Simulation summary

Compound; Symmetry; Case; Functional; Remark; Result
zinc-blende indium phosphide; F-43m, #216; Li(i) defect, 1×10²⁰ cm⁻³ of defects in the +1 charge state, neglecting phonon-carrier scattering; r2SCAN + T-matrix and Boltzmann transport; "this method missed its lab check on dopants that give free carriers; the defect's scattering is probably a little low"; "⟨τ_ph-def⁻¹⟩ at 0.5 THz 0.011 ns⁻¹; ⟨τ_ph-def⁻¹⟩ at 1 THz 0.32 ns⁻¹; ⟨τ_ph-def⁻¹⟩ at 1.5 THz 4.2 ns⁻¹; ⟨τ_ph-def⁻¹⟩ at 2 THz 31 ns⁻¹; ⟨τ_ph-def⁻¹⟩ at 3 THz 42 ns⁻¹"
an isolated pair of neutral Cd and Ba atoms; -; lowest electronic state found, spin-unrestricted; scalar-relativistic PBE0; unlike r2SCAN's; "number of spin-up minus spin-down electrons with the atoms 0.6 Å apart 2; number of spin-up minus spin-down electrons with the atoms 3.25 Å apart 0.00"
gaseous VOCl3; -; name: trichlorooxovanadium; CCSD(T)//ωB97X-D3(BJ); "not checked against measurements; a large triples correction"; "vertical electron affinity 2.73 eV; EA_ad 3.33 eV; anion VDE 3.71 eV"
H/Ge(110) surface, H-covered everywhere but the reaction site; -; "reaction SiH2Cl* → SiH* + HCl(g) (elimination from an adsorbed fragment; the group's Cl leaves with one of its own H atoms) at two bonded surface atoms (Ge-SiH2Cl and Ge-H), surface supercell of 1.36 nm²"; ωB97M-V//r2SCAN+rVV10 with a CCSD(T) cluster correction; not checked against measurements; "activation energy E_a 3.19 eV; reverse barrier from the adsorbed products 0.32 eV; overall energy barrier including desorption (largest rise from any state to a later one) 3.19 eV"
surface reaction Al(CH3)2ClF* → Al(CH3)2F* + Cl* on the Al-terminated γ-TiAl(110) surface; -; -; RPBE//rev-vdW-DF2; -; activation energy (E_a) relative to the adsorbed reactant state 0.63 eV
amorphous oxide with a metal composition of In:Ga:Zn = 3:1:1; -; "O atom (bonded to 3 In; 3.13 Å from the defect) at an O vacancy holding one H (charge +1; as H on metal; the missing O was bonded to 3 In and 1 Ga; nearest metals Ga at 1.7 Å, In at 2.3 Å, In at 2.6 Å, In at 2.7 Å and In at 3.3 Å)"; HSE06 on r2SCAN geometries; "such values missed their lab check; a learned potential made the glass"; ¹⁷O quadrupole coupling C_Q (eQV_zz/h) 4.95 MHz
Cl⁻ production by DEA to gas-phase CoCl3 with CoCl2 as the neutral fragment; -; -; CCSD(T)//ωB97X-D3(BJ); not checked against measurements; thermodynamic threshold energy at 0 K -1.70 eV
wurtzite GaN with Mg on 16.7% of the cation sites and Si on 16.7% of the cation sites; -; (0001) film at -2% biaxial strain, one quasi-random Ga32Mg8Si8N48 cell; r2SCAN+rVV10; -; "mean BEC of Ga perpendicular to c 2.60 e; average Born effective charge of Ga, ∥ c 2.75 e; mean BEC of Mg perpendicular to c 1.86 e; average Born effective charge of Mg, ∥ c 1.97 e; mean BEC of Si perpendicular to c 3.14 e; average Born effective charge of Si, ∥ c 3.26 e"
SiF3I adsorbed on Ni/Si-terminated NiSi(010) (axes b < a < c); -; -; detailed balance with unit sticking on optB88-vdW//rev-vdW-DF2; the same calculation in rev-vdW-DF2 missed its lab check on binding energies; "common logarithm of the desorption rate coefficient k_des in s⁻¹ at 200 °C 11.7; common logarithm of the desorption rate coefficient k_des in s⁻¹ at 300 °C 12.4; common logarithm of the desorption rate coefficient k_des in s⁻¹ at 400 °C 12.8"
InGaZnO4 (amorphous, low density, 5.24 g/cm³); -; "Ga atom (neighbours O at 1.82, 1.84 and 1.86 Å; nearest metal Zn at 3.13 Å; 1.84 Å from the defect) with the most spin in its sphere at an O vacancy (charge +1; the missing O was bonded to 1 Ga and 2 Zn; nearest metals Ga at 1.8 Å, Zn at 2.0 Å, Zn at 2.2 Å, Zn at 3.0 Å and Ga at 3.6 Å)"; r2SCAN meta-GGA; "a learned potential made the glass; this form is never the stable one in HSE06"; "s-orbital spin population in the atom's PAW sphere 0.070 electrons; atomic p spin population (PAW sphere) 0.080 electrons; n_d↑ − n_d↓ in the atom's PAW sphere 0.011 electrons"
Si at the Ru(0001)/TiN(111) coincidence interface with N-terminated TiN; -; on the most open Ru position, 1 solute per 1.01 nm², 16:13 surface-cell ratio, 13.9° in-plane rotation, TiN under 0.3% and 0.3% strain; r2SCAN meta-GGA; "not checked against measurements; an idealized interface, with no sites tried inside the TiN"; E_seg vs. substitutional solute in bulk Ru (E_seg < 0: segregation favored) -0.10 eV
appearance of H⁺ from gaseous CF3CH2CHF2 under electron impact (co-products: CHF2CHCF3 + 2 e⁻); -; parent molecule: 1,1,1,3,3-pentafluoropropane; B2GP-PLYP-D3(BJ)//ωB97X-D3(BJ); this method's mean absolute error is over its lab check's limit; thermodynamic threshold energy at 0 K 17.94 eV
clean (111) surface of rhodium; -; "C atom (bonded to 3 H and N; one of 2 alike) of intact adsorbed SiMe3(NMe2), adsorption density 1.01 nm⁻²"; PBEsol ΔSCF on r2SCAN+rVV10 geometries; not checked against measurements; C 1s core-electron binding energy shift (ΔCEBE) from C with 3 H and one N as bonded neighbours in an isolated DMATMS molecule, adsorbate-free work function added -0.61 eV
clean (-111)-oriented slab of monoclinic ZrO2; -; reaction Zr* + Hdmae(g) → Zr(dmae)* + H* (on O) (dmae = 2-dimethylaminoethoxide) at a top Zr atom (originally bonded to 6 O), cell area 1.33 nm²; RPBE//r2SCAN+rVV10; not checked against measurements; ΔE_uptake of the ligand -0.67 eV
F⁻ production by DEA to gas-phase AgF2 with AgF as the neutral fragment; -; -; PBE0-D3(BJ)//ωB97X-D3(BJ); not checked against measurements; thermodynamic threshold energy at 0 K -1.17 eV
gas-phase reaction SiI3N(CH3)2 → SiIN(CH3)2 + I2; -; -; rev-vdW-DF2//PBE0-D3(BJ); not checked against measurements; reaction enthalpy at 298 K 235.4 kJ/mol
aminated monoclinic HfO2(001), with 3.8 bridging NH2 and 3.8 bridging OH per nm², after adsorbing 5.7 HF per nm²; -; 1.05 nm² cell; r2SCAN+rVV10; "a rebuilt layer, which a real surface needn't reach; the starting surface has a lower form"; "avg. Bader partial charge prior to modification, surface O binding 1 added H -1.29 e; q_O from Bader analysis, averaged over surface O with 1 bonded added H, after modification -1.31 e; d_bb(O–Hf), mean over intact back bonds, before modification, surface O bonded to 1 added H 1.999 Å; mean O–Hf back-bond length after modification, intact back bonds of surface O bonded to 1 added H 2.118 Å"
H⁻ production by DEA to gas-phase GeH3 with GeH2 as the neutral fragment; -; -; r2SCAN-D4//ωB97X-D3(BJ); not checked against measurements; thermodynamic threshold energy at 0 K 1.93 eV
4H-silicon carbide; -; Te(C) defect, polytype 4H, cubic (k) C lattice site, charge state q = +2; HSE06 hybrid DFT; from a small supercell, whose images affect the defect strongly; "nearest-neighbor Te–Si distance (3 Si atoms) 2.32 Å; Te–Si stretching force constant for the 3 nearest Si neighbors 16.4 eV/Å²; distance between Te and its 4th closest Si neighbour 2.36 Å; k_stretch(Te–Si) for the 4th nearest Si 13.1 eV/Å²"
beta-silicon nitride; -; H(i)-Ti(Si) associate, charge -2, spin 1/2, about Cs symmetry, nucleus: N with 2 Si at 1.67 Å and 1 Ti at 1.93 Å, 1.93 Å from the atom with the most spin; HSE06 hybrid DFT; -; "a_iso(¹⁴N) -3.49 MHz; dipolar hyperfine coupling T of ¹⁴N (A∥ = A_iso + 2T) -0.34 MHz; ¹⁴N quadrupole coupling constant e²qQ/h 1.55 MHz; asymmetry parameter of the electric-field-gradient (EFG) tensor 0.00; net unpaired spin inside the atomic Voronoi polyhedron -0.003 electrons; s-orbital spin population in the atom's PAW sphere -0.001 electrons"
HNEt2 adsorbed on bare Ir(111); -; undissociated, 0.98 molecules/nm²; r2SCAN+rVV10; -; "adsorbate charge state from Bader charge analysis (net charge, electron gain negative) 0.21 e; work function change upon adsorption -1.47 eV"
gaseous [BMe2F]2; -; -; PBE0-D3(BJ); -; "B-L bond length (L bound through C) 1.560 Å; B-L bond length (L bound through F) 1.345 Å; intrinsic atomic orbital partial charge on the central boron 0.63 e; QTAIM atomic charge q(B) at the central atom 2.17 e; d(M···M), M = central atom 3.413 Å"
single Rh atom on free-standing 1H-MoS2 monolayer with a double O_S substitution at one S column; -; -; HSE06+rVV10 on r2SCAN+rVV10 geometries; not checked against measurements; penetration barrier through the sheet from the landing site 3.19 eV
amorphous oxide with a metal composition of In:Ga:Zn = 2:1:3; -; "O atom (bonded to 1 In, 1 Ga and 2 Zn; 3.00 Å from the defect) at an O vacancy (charge 0; the missing O was bonded to 2 In, 1 Ga and 1 Zn; nearest metals Ga at 1.7 Å, In at 2.1 Å, In at 2.4 Å, Zn at 2.7 Å and Zn at 2.9 Å)"; HSE06 on r2SCAN geometries; "such values missed their lab check; a learned potential made the glass; it may ionize in a larger cell"; ¹⁷O quadrupole coupling C_Q (eQV_zz/h) -1.78 MHz